## Cd5Cu2Cs4Se8 [C2, monoclinic], temperature: 300
Boltzmann equation in PET-MAD, on a structure that the potential relaxed and DFT didn't results
average fractional linewidth Γ/ω at T = 300 K from the phonon BTE with an ML potential: 13.46 %

## Co2CaO4 [P2/m, monoclinic], temperature: 300
Boltzmann equation in PET-MAD, on a structure that the potential relaxed and DFT didn't results
coherence fraction κ_C/κ_L at 300 K (MLIP, BTE): 0.78 %
fractional four-phonon scattering rate Γ_4/Γ_tot of heat-carrying phonons at 300 K from the Boltzmann transport equation (BTE) using an ML interatomic potential: 3.8 %
phonon mean-free-path at a normalised accumulated thermal conductivity of 0.5 at 300 K (Peierls–Boltzmann equation, ML interatomic potential): 24.7 nm
κ_ph(300 K) along a from Boltzmann transport with a machine-learned force field: 26.58 W/mK
b-axis lattice thermal conductivity at 300 K (machine-learned interatomic potential, phonon BTE): 32.68 W/mK
c-axis phonon thermal conductivity κ_ph at T = 300 K (Boltzmann transport equation, MLFF): 12.30 W/mK

## KSrIrWO6 [F-43m]
r²SCAN+U results
magnetization M: 0.00 Bohr magnetons per atom

## Sn2Sb2Se5 [P-3m1, trigonal]
r²SCAN+rVV10 results
G: 24 GPa
elastic modulus (E): 61 GPa

## Sc2TcAu [P4/mmm], spin-orbit: if heavy
the Boltzmann equation for a metal (r²SCAN, scaled by Ziman's formula, with PBEsol's spin-orbit correction) results
ρ_ph(77 K) from Ziman's formula (r2SCAN, with any SOC correction): 2.63 μΩ-cm

## Al6Ba3Si2O16 [P1, triclinic], (-111)-oriented surface
DFT-r2SCAN results
surface energy σ: 1.28 J/m2

## YZnAsO [R-3m]
TASK results
TASK-calculated energy separation between the lowest direct gap and the fundamental gap: 0.22 eV

## Sn2In2Mg7Cs4Sb12 [P23, cubic]
r²SCAN+rVV10 results
calculated density: 4.68 g/cc
atomisation energy per atom: 2.69 eV atom⁻¹
total density of states (TDOS) at E_F: 0.045 per eV per atom

## PbTh2O2 [P-3m1]
Meep, on r²SCAN results
365 nm extinction ratio as a wire-grid polarizer: 18.2 dB
pass-axis transmittance of the wire grid at 365 nm: 65 %

## BC2As [I-42d, tetragonal], temperature: 300, grain: 20
DFT-r2SCAN results
largest principal value of the r2SCAN BTE lattice thermal conductivity tensor at 300 K: 185.83 W/mK
isotopically pure average lattice thermal conductivity at 300 K (r2SCAN, BTE): 187.26 W/mK
four-phonon scattering fraction for heat-carrying modes at 300 K from the Boltzmann transport equation with r2SCAN: 1.0 %
phonon mean free path at which the normalized cumulative κ_L reaches 0.5 (BTE with r2SCAN, T = 300 K): 559.4 nm
lattice thermal conductivity κ_a at 300 K from r2SCAN BTE calculations: 185.83 W/mK
κ_L along b at 300 K (r2SCAN, phonon BTE): 185.83 W/mK

## CuK3O2F2 [Immm, orthorhombic]
DFT-HSE06 results
calculated electronic band gap: 3.06 eV

## RhSnSbO6 [P42nm]
DFT-r2SCAN results
V/N: 11.5 Å³/atom

## RbBePO4 (rubidium beryllium phosphate) [Pna21, orthorhombic]
DFT-r2SCAN results
max. k_t²: 0.8 %
maximum longitudinal piezoelectric strain coefficient: 3.6 pC/N
largest e_33 over all crystal orientations: 0.22 C/m²
maximum e31,f: 0.33 C/m²
piezoelectric voltage coefficient g_33 along the direction of its maximum: 64.4 mV m/N
maximum energy harvesting figure of merit e31,f²/ε: 2.0 GPa

## tetragonal dimolybdenum boride
DFT-r2SCAN results
magnetization M: 0.00 Bohr magnetons per atom

## V2TiCrCa4O12 [P-1, triclinic]
r²SCAN+U results
magnetization M: 0.00 Bohr magnetons per atom

## InMg2N [P-3m1, trigonal]
DFT-PBEsol results
calculated density: 4.39 g/cc
decomposition energy (negative if stable): 44 meV/atom
total density of states (TDOS) at E_F: 0.21 per eV per atom

## MgPtBe4 [F-43m]
DFT-r2SCAN results
magnetization M: 0.00 Bohr magnetons per atom

## Ga2Te5 [I4/m]
r²SCAN+rVV10 results
V/N: 31.4 Å³/atom

## Al2BeSiN4 [I-4, tetragonal], temperature: 300, grain: 20
r²SCAN+rVV10 results
phonon thermal conductivity along the c axis at 300 K from r2SCAN Boltzmann transport calculations: 129.92 W/mK

## chalcopyrite zinc silicon nitride
TASK results
TASK-calculated energy separation between the lowest direct gap and the fundamental gap: 0.13 eV

## Zr3Si2 [P4/mbm, tetragonal], (201)-oriented surface
DFT-r2SCAN results
WF: 3.94 eV

## CrBO3 (chromium(III) borate) [R-3c, rhombohedral], temperature: 300, grain: 20
r²SCAN+U results
remark: without scattering by spins
phonon thermal conductivity κ_ph in the direction where it is highest, from the Boltzmann equation with r2SCAN+U at 300 K: 50.96 W/mK
average κ_L at 300 K without isotope scattering (r2SCAN+U, phonon BTE): 50.56 W/mK
lattice thermal conductivity along the a axis at 300 K from the Boltzmann transport equation with r2SCAN+U: 50.96 W/mK
r2SCAN+U phonon thermal conductivity in the b direction at 300 K from the Boltzmann transport equation: 50.96 W/mK
κ_L along c at 300 K (r2SCAN+U, phonon BTE): 46.43 W/mK

## CrBeP2O7 [P21, monoclinic], temperature: 600
Boltzmann equation in the hybrid HSE06 results
mean frequency-normalised phonon linewidth at 600 K from HSE06 Boltzmann transport: 4.30 %
fractional contribution of the wave-like channel to κ_ph at T = 600 K (BTE, HSE06 force constants): 32.76 %

## C54-titanium disilicide, (111)-oriented surface
DFT-r2SCAN results
surface energy σ: 1.62 J/m2